Calculated properties

At the PBEsol on HSE06 geometries level, W at an interstitial site (Wᵢ) in zincblende GaAs (charge +3, spin 3/2, about Td symmetry, nucleus: Ga with 4 As at 2.44 to 2.47 Å, 6.23 Å from the atom with the most spin, mean of 12 alike) (remark: the isotropic part lacks core polarization) shows a gallium-69 contact hyperfine constant of 2.29 MHz and a b(⁶⁹Ga) (axial hf term, A∥ = a + 2b) of 0.21 MHz. According to DD-PBE0 on HSE06 geometries, Ge on Ga's site next to N on O's site in beta-Ga2O3 [C2/m] (charge +1, spin 1/2, on the Ga site with 4 O at a mean 1.84 Å and the O site with 3 Ga at a mean 1.87 Å, about C1 symmetry, nucleus: Ga with 3 O at 1.83 to 1.86 Å and 1 N at 1.91 Å, 1.91 Å from the atom with the most spin) (remark: the isotropic part lacks core polarization) has a gallium-69 contact hyperfine constant of -103 MHz and a b(⁶⁹Ga) (axial hf term, A∥ = a + 2b) of 2.26 MHz. According to PBEsol on HSE06 geometries, a complex of H at an interstitial site and a Li atom occupying a Ga lattice site (Hᵢ–Li_Ga) in hexagonal GaN (charge 0, spin 1/2, about Cs symmetry, nucleus: Ga with 4 N at 1.94 to 1.95 Å, 3.53 Å from the atom with the most spin) (remark: the isotropic part lacks core polarization) has a gallium-69 contact hyperfine constant of -15.2 MHz and a b(⁶⁹Ga) (axial hf term, A∥ = a + 2b) of 0.56 MHz.